First-principles data

Calculations on Ca2BiF in P21/c with DFT-r2SCAN yield a net magnetic moment μ of 0.00 Bohr magnetons per atom.

With r2SCAN+rVV10, we obtain for AgCuAl₂S₄ in I4̄2m, No. 121 a largest eigenvalue of κ_lat (r2SCAN, phonon BTE, T = 300 K) of 4.20 W m⁻¹ K⁻¹.

Calculations on Pb3Bi2Po2S4 in R-3m with r2SCAN+rVV10 yield a formation enthalpy of -0.48 eV atom⁻¹.

With DFT-r2SCAN, we obtain for Fe₄Co₅ in I4/mmm, No. 139 a net magnetic moment μ of 2.30 Bohr magnetons per atom.